DFT results

Compound & Space group & Theory & Lowest optical phonon at the zone centre (negative if imaginary) [cm⁻¹] \\
\hline
FePd & R-3m & MEAM (force field) & 90.81 \\